Calculated properties

Crystal & Space group & Theory & Remark & Formation energy from the elements [eV per atom] \\
\hline
SnHg₂Zn₃S₆ (tin mercury zinc sulfide) & C2, monoclinic & HSE06 & doubtful: it includes the strain energy of another functional's geometry & -0.3 \\